Simulation summary

At the a collision-limit estimate on PBE0-D3(BJ) level, the gas-phase reaction TaCl4(OMe) → TaCl4 + OMe (remark: not checked against measurements) shows a log10 of an upper bound on the high-pressure rate constant in s⁻¹ (200 °C) of -22.1, a log10 of an upper bound on the high-pressure rate constant in s⁻¹ (300 °C) of -15.0 and a log10 of an upper bound on the high-pressure rate constant in s⁻¹ (400 °C) of -10.0.
According to a collision-limit estimate on PBE0-D3(BJ), the gas-phase reaction GaCl2(OtBu) → GaCl2 + OtBu (remark: not checked against measurements) has a log10 of an upper bound on the high-pressure rate constant in s⁻¹ (200 °C) of -18.4, a log10 of an upper bound on the high-pressure rate constant in s⁻¹ (300 °C) of -11.8 and a log10 of an upper bound on the high-pressure rate constant in s⁻¹ (400 °C) of -7.1.
At the a collision-limit estimate on CCSD(T)//PBE0-D3(BJ) level, the gas-phase reaction TaMe5 → TaMe4 + Me (remark: not checked against measurements) shows a log10 of an upper bound on the high-pressure rate constant in s⁻¹ (200 °C) of -6.7, a log10 of an upper bound on the high-pressure rate constant in s⁻¹ (300 °C) of -2.2 and a log10 of an upper bound on the high-pressure rate constant in s⁻¹ (400 °C) of 1.0.
According to a collision-limit estimate on r²SCAN-D4//PBE0-D3(BJ), the gas-phase reaction CrO2(NEtMe)2 → CrO2(NEtMe) + NEtMe (remark: not checked against measurements) has a log10 of an upper bound on the high-pressure rate constant in s⁻¹ (200 °C) of -6.8, a log10 of an upper bound on the high-pressure rate constant in s⁻¹ (300 °C) of -2.1 and a log10 of an upper bound on the high-pressure rate constant in s⁻¹ (400 °C) of 1.3.